β-Si3N4(0001) functionalized with 6.0 NH2 and 6.0 NH per square nanometer, reaction N-H* + Nb(OEt)5 → N-Nb(OEt)4* + EtOH (first ligand exchange), calculated in a cell of 1.50 square nanometers by HSE06-D3(BJ)//r2SCAN+rVV10 (remark: not checked against measurements) -> reactant E_ad (negative for exothermic adsorption) -1.37 eV, reaction energy after byproduct desorption, relative to the separated reactants -0.32 eV, net energy change from isolated reactants to isolated products at the most favorable site examined -0.40 eV, ΔE (separated reactants → adsorbed products, before desorption) -0.73 eV, E_des of the gas-phase product 0.41 eV
(2×1) Ge(100) with one hydrogen atom chemisorbed on each atom of the surface dimers, etch step (*Ge)2(*GeH)Ge(OH) + H2O(g) → (*Ge)2Ge(OH)2 + *GeH2 (H2O breaking the Ge-Ge dimer bond), computational cell spanning 1.28 nm² in the surface plane by rev-vdW-DF2//r2SCAN+rVV10 (remark: not checked against measurements) -> initial-state adsorption energy E_ad (negative for binding) -0.47 eV, E(product) − E(separated reactants) -0.16 eV
hydroxylated (101) face of α-cristobalite (SiO2) bearing 4.9 Q³ silanols per nm², etch step H(g) → H (on the site's own Si), with the surface's Si-C parted (the first reaction of H• near the Si-O back bond of (*CH2)2(*O)SiF; CH2 in place of two of the site's O neighbours), computational cell spanning 1.63 nm² in the surface plane by HSE06-D3(BJ)//r2SCAN+rVV10 with a ωB97M-V cluster correction (remark: not checked against measurements) -> initial-state adsorption energy E_ad (negative for binding) -0.03 eV, E(product) − E(separated reactants) 0.20 eV
Si(110):H (1 H per top Si), etch step (*Si)(*SiH)2Si• + CCl4(g) → (*Si)(*SiH)2SiCl + CCl3(g) (the dangling bond taking Cl from CCl4), computational cell spanning 1.25 nm² in the surface plane by rev-vdW-DF2//r2SCAN+rVV10 (remark: not checked against measurements) -> initial-state adsorption energy E_ad (negative for binding) -0.36 eV, reaction energy ΔE_r (free reactants → free products) -1.24 eV, energy of the adsorbed products relative to the separated reactants -1.54 eV, desorption energy E_des of the volatile product 0.30 eV
fluorinated α-Al2O3(0001) with 10.2 F/nm², ligand transfer F* + GaCl3 → Cl* + GaFCl2, which hands Cl to a top Al atom (originally bonded to 2 O and 2 F), simulation cell with a 1.37 nm² cross-section parallel to the surface by RPBE//r2SCAN+rVV10 (remark: not checked against measurements; the starting site has a lower form) -> binding energy of the reactant on the surface before reaction (negative if bound) -0.14 eV, reaction energy ΔE = E(separated products) − E(separated reactants) 0.59 eV, reaction energy before product desorption, relative to the separated reactants 0.45 eV, desorption energy of the volatile product 0.14 eV
clean InAs(001) beta2(2x4), reaction GaCl3(g) → GaCl2* + Cl* (dissociative adsorption; GaCl2 goes to the As atom and Cl to the In atom) at a threefold atom at the trench's edge and the dimer atom that it bears (bare In and bare As), cell cross-section 2.96 nm² parallel to the surface by HSE06-D3(BJ)//r2SCAN+rVV10 (remark: not checked against measurements) -> pre-reaction adsorption energy, negative when bound -1.93 eV, energy of the product relative to the separated reactants -1.31 eV
4H-SiC(11-20):H surface, reaction NH3(g) + H* → NH2* + H2(g) (exchange with a surface group; the two bonds swap partners) at a surface Si atom, calculated in a cell of 1.07 square nanometers by HSE06-D3(BJ)//r2SCAN+rVV10 with a CCSD(T) cluster correction (remark: not checked against measurements) -> reactant E_ad (negative for exothermic adsorption) -0.17 eV, reaction energy after byproduct desorption, relative to the separated reactants -0.40 eV, ΔE (separated reactants → adsorbed products, before desorption) -0.45 eV, E_des of the gas-phase product 0.05 eV
otherwise H-covered Ge(001)-2×1, reaction SbH3(g) → SbH2* + H* (dissociative adsorption; SbH2 goes to the Sn atom and H to the Ge atom) at the two atoms of one dimer (bare Ge and bare Sn), 2.56 nm² cell by rev-vdW-DF2//r2SCAN+rVV10 (remark: not checked against measurements) -> pre-reaction adsorption energy, negative when bound -0.64 eV, energy change from the separated reactants to the product, at the best site located -1.52 eV
bare Re(0001) surface, reaction N2H4 → NHNH2* + H* (dissociative adsorption), cell cross-section 1.05 nm² parallel to the surface by r2SCAN+rVV10 (remark: not checked against measurements) -> pre-reaction adsorption energy, negative when bound -1.74 eV, energy of the product relative to the separated reactants -2.94 eV
diamond(111) with one H on each top C atom, etch step (*C)3CH + HCl(g) → (*C)3CCl + H2(g) (HCl replacing H), computational cell spanning 0.88 nm² in the surface plane by HSE06-D3(BJ)//r2SCAN+rVV10 (remark: not checked against measurements) -> initial-state adsorption energy E_ad (negative for binding) -0.16 eV, reaction energy ΔE_r (free reactants → free products) 0.68 eV, energy of the adsorbed products relative to the separated reactants 0.62 eV, desorption energy E_des of the volatile product 0.06 eV
AlN(10-10), with one NH2 on each top Al and one H on each top N, reaction N-AlMe2* + NH2 → N-AlMe(CH2)* + NH3 (hydrogen abstraction by a radical; following N-H* + AlMe3 → N-AlMe2* + CH4; the grafted Al is bonded to one N and one NH2 of the surface), 0.93 nm² cell by rev-vdW-DF2//r2SCAN+rVV10 (remark: not checked against measurements) -> reactant E_ad (negative for exothermic adsorption) -0.38 eV
ZrF4 in amorphous form, ligand transfer F* + AlCl(CH3)2 → Cl* + AlF(CH3)2, which hands Cl to a top Zr atom (originally bonded to 6 F), simulation cell with a 1.39 nm² cross-section parallel to the surface by RPBE//r2SCAN+rVV10 (remark: not checked against measurements; one site of one small amorphous model) -> binding energy of the reactant on the surface before reaction (negative if bound) -0.18 eV, reaction energy ΔE = E(separated products) − E(separated reactants) 0.13 eV, reaction energy before product desorption, relative to the separated reactants -0.21 eV, desorption energy of the volatile product 0.34 eV
ZnF2(110), ligand transfer F* + SiHCl(CH3)2 → H* + SiFCl(CH3)2, which hands H to a top Zn atom (originally bonded to 5 F), 1.65 nm² cell by HSE06-D3(BJ)//r2SCAN+rVV10 (remark: not checked against measurements) -> binding energy of the reactant on the surface before reaction (negative if bound) -1.06 eV, reaction energy ΔE = E(separated products) − E(separated reactants) -0.07 eV, reaction energy before product desorption, relative to the separated reactants -1.14 eV, desorption energy of the volatile product 1.08 eV
clean a-HfO2, ligand transfer O* + CF4 → O-CF3* + F*, which hands F to a top Hf atom (originally bonded to 5 O), simulation cell with a 1.19 nm² cross-section parallel to the surface by ωB97M-V//r2SCAN+rVV10 (remark: not checked against measurements; one patch of a glass that a learned potential made) -> binding energy of the reactant on the surface before reaction (negative if bound) -0.48 eV, E(product) − E(separated reactants) -2.15 eV, product energy relative to the isolated reactants, at the most favourable site found -3.03 eV
otherwise H-covered GaN(0001), reaction H2O(g) + CH3* → OH* + CH4(g) (exchange with a surface group; the molecule's H atom bonds to the surface group's C atom, and the rest of the molecule stays on the surface) at a surface Ga atom, H on three top atoms in four, a neighbouring Ga bears H, 1.05 nm² cell by ωB97M-V//r2SCAN+rVV10 (remark: not checked against measurements) -> pre-reaction adsorption energy, negative when bound -1.39 eV, net reaction energy including product desorption, from separated reactants to separated products -0.55 eV, reaction energy ΔE, separated reactants → adsorbed products (before desorption) -0.96 eV, desorption energy of the gas-phase product 0.41 eV
bare monoclinic WO3(001), reaction MeOH → OMe* + H* (dissociative adsorption), cell cross-section 1.08 nm² parallel to the surface by rev-vdW-DF2//r2SCAN+rVV10 (remark: not checked against measurements) -> pre-reaction adsorption energy, negative when bound -1.18 eV, energy of the product relative to the separated reactants -0.06 eV, energy change from the separated reactants to the product, at the best site located -0.30 eV
H-saturated Si(001)-(2×1) surface, reaction GeH3SiH3(g) + H* → GeH3* + SiH4(g) (exchange with a surface group; the molecule's Ge atom gives one of its own H atoms to the leaving group, and takes the surface's) at a surface Ge atom next to Si, calculated in a cell of 2.36 square nanometers by RPBE//r2SCAN+rVV10 (remark: not checked against measurements) -> reactant E_ad (negative for exothermic adsorption) 0.38 eV, reaction energy after byproduct desorption, relative to the separated reactants -0.23 eV, ΔE (separated reactants → adsorbed products, before desorption) -0.04 eV, E_des of the gas-phase product -0.19 eV
hydroxylated bixbyite In2O3(111) (3.4 bridging OH nm⁻²), reaction O-H* + WF6 → O-WF5* + HF (first ligand exchange), cell cross-section 1.78 nm² parallel to the surface by rev-vdW-DF2//r2SCAN+rVV10 (remark: not checked against measurements; other bonds change too) -> pre-reaction adsorption energy, negative when bound -1.58 eV, net reaction energy including product desorption, from separated reactants to separated products -0.76 eV, reaction energy ΔE, separated reactants → adsorbed products (before desorption) -1.67 eV, desorption energy of the gas-phase product 0.91 eV
bare monoclinic ZrO2(001), etch step *ZrCl3 + *O + HCl(g) → *ZrCl3-Cl + *O-H (HCl splitting its H-Cl bond; once the site has reacted with 3 HCl), 1.07 nm² cell by r2SCAN+rVV10 (remark: not checked against measurements; the surface is metastable, as it has a lower form) -> initial-state adsorption energy E_ad (negative for binding) -0.42 eV
hydroxylated rutile SnO2(110), with 4.7 terminal OH and 4.7 bridging OH per nm², reaction O-H* + SnCl2 → O-SnCl* + HCl (first ligand exchange), 1.29 nm² cell by r2SCAN+rVV10 (remark: not checked against measurements; other bonds change too; sensitive to the slab's thickness) -> pre-reaction adsorption energy, negative when bound -1.42 eV
clean bixbyite Y2O3(111), ligand transfer O* + COF2 → O-COF* + F*, which hands F to a top Y atom (originally bonded to 5 O), simulation cell with a 1.94 nm² cross-section parallel to the surface by ωB97M-V//r2SCAN+rVV10 (remark: not checked against measurements) -> binding energy of the reactant on the surface before reaction (negative if bound) -2.22 eV, E(product) − E(separated reactants) -2.89 eV
GaAs(110) with full OH coverage of the surface Ga sites and full H coverage of the surface As sites (one per site), reaction O-H* + Hf(NMe2)4 → O-Hf(NMe2)3* + HNMe2 (first ligand exchange), cell cross-section 1.35 nm² parallel to the surface by ωB97M-V//r2SCAN+rVV10 (remark: not checked against measurements; a more strongly bound state lies off this path) -> pre-reaction adsorption energy, negative when bound -1.23 eV